Compound; Case; Functional; Remark; ²⁵Mg quadrupolar coupling constant CQ [MHz]
MgO (magnesium oxide); Zn_{Mg}, charge +1, spin 1/2, about D2h symmetry, nucleus: Mg with 6 O at 2.07 to 2.13 Å, 2.13 Å from the atom with the most spin, mean of 4 alike; DD-PBE0 on HSE06 geometries; the sign means little, as η is near 1; 1.16